DFT results

formula & symmetry & system & method & remark & result \\
\hline
Ru-Rh-Co-Al compound RuRh2CoAl4 & P4mm, no. 99 & -2.25% biaxial strain in the (001) plane, other dimensions held & DFT (r2SCAN) & - & density of states N(E) averaged over approximately E_F ± 0.2 eV 0.249 states/eV per atom; E(ε) − E(0) 21.47 meV/atom; mean in-plane normal stress in the tension-positive convention -12.57 GPa \\
TiHfCSi & R3m, no. 160 & - & TPSS & - & density of states N(E) averaged over approximately E_F ± 0.2 eV 0.384 states/eV per atom; average Fermi velocity 4.923 10⁵ m/s \\
WZrS3Se & P3m1, no. 156 & +1.2% biaxial strain in the (0001) plane & r2SCAN+rVV10 & doubtful & density of states N(E) averaged over approximately E_F ± 0.2 eV 0.216 states/eV per atom \\
Al2B2N3Sb & P3m1, no. 156 & at 20 GPa & DFT (r2SCAN) & - & density of states N(E) averaged over approximately E_F ± 0.2 eV 0.138 states/eV per atom \\
B2 nickel monosilicide & Pm-3m, no. 221 & - & optB86b-vdW & - & density of states N(E) averaged over approximately E_F ± 0.2 eV 0.313 states/eV per atom; average Fermi velocity 6.818 10⁵ m/s; relative total energy (P213 phase taken as zero) 123.8 meV/atom \\
AgNiCuBi & P3m1 & on the lattice of AgAuCuBi & DFT (PBEsol) & - & density of states N(E) averaged over approximately E_F ± 0.2 eV 0.488 states/eV per atom \\
HfWCSi & R3m & -3% biaxial strain in the (0001) plane, other dimensions held & rSCAN & - & density of states N(E) averaged over approximately E_F ± 0.2 eV 0.456 states/eV per atom; average Fermi velocity 4.218 10⁵ m/s \\
HfCrAlC & P63mc & - & DFT (PBE) & - & density of states N(E) averaged over approximately E_F ± 0.2 eV 0.484 states/eV per atom; spin polarization near the Fermi level -9.42 %; largest single-site spin moment (m_max) 0.992 Bohr magnetons \\
Ru-Ni-Al compound RuNiAl2 & P4/mmm, no. 123 & +1.6% uniaxial strain along [001] & DFT (r2SCAN) & - & density of states N(E) averaged over approximately E_F ± 0.2 eV 0.338 states/eV per atom; average Fermi velocity 5.399 10⁵ m/s; E(ε) − E(0) 2.840 meV/atom; axial stress under uniaxial loading (tensile positive) 4.278 GPa \\
Fe5Co2 & C2/m & - & DFT (PBEsol) & - & density of states N(E) averaged over approximately E_F ± 0.2 eV 0.696 states/eV per atom; spin polarization near the Fermi level -14.87 %; largest single-site spin moment (m_max) 2.534 Bohr magnetons \\
LiAg3 & I4/mmm & +0.5% biaxial strain in the (001) plane & revPBE+D3(BJ) & - & density of states N(E) averaged over approximately E_F ± 0.2 eV 0.289 states/eV per atom; average Fermi velocity 10.87 10⁵ m/s \\
ZrTi3Si4 (zirconium titanium silicide) & Pm, no. 6 & +1.5% biaxial strain in the (001) plane & DFT (PBEsol) & - & density of states N(E) averaged over approximately E_F ± 0.2 eV 0.307 states/eV per atom; E(ε) − E(0) 5.761 meV/atom; mean in-plane normal stress in the tension-positive convention 4.135 GPa \\